DFT results

hydroxylated (101) surface of α-cristobalite SiO₂, 4.9 OH nm⁻², all single silanols, reaction O-Hf(NEtMe)3* + H2Se → O-Hf(NEtMe)2(SeH)* + HNEtMe (co-reactant's ligand exchange; following O-H* + Hf(NEtMe)4 → O-Hf(NEtMe)3* + HNEtMe; the grafted Hf is bonded to one O and one OH of the surface), cell cross-section 1.63 nm² parallel to the surface
functional: r2SCAN+rVV10
remark: not checked against measurements; includes a rearrangement after desorption; other bonds change too
product desorption energy: -0.54 eV